Simulation summary

Within DFT (PBEsol), diffusion of the interstitial C along the coincidence interface of Al3Sc(111) with Ti-terminated TiN(111) (matched at 1:4 surface cells, rotated by 0°, TiN strained by -3.4% and -3.4%) (remark: the same calculation in r2SCAN missed its lab check; an idealized interface) is found to have a segregation energy from the same defect in bulk Al3Sc (negative if bound) of -0.71 eV.

Within DFT (PBEsol), diffusion of the interstitial C along the Σ5 (210)[001] symmetric tilt grain boundary in L12 Al3Sc (remark: not checked against measurements) is found to have a segregation energy from the same defect in bulk Al3Sc (negative if bound) of -0.34 eV.

Within RPBE, diffusion of the Sc self-interstitial along the coincidence interface of Al3Sc(111) with Ta-terminated WC-type TaN(0001) (coincidence-site match of 1:4 surface cells, θ = 0°, TaN strain -1.6%, -1.6%) (remark: the same calculation in r2SCAN missed its lab check; an idealized interface; the defect's lowest form includes an antisite, and might come apart) is found to have a segregation energy from the same defect in bulk Al3Sc (negative if bound) of -0.52 eV.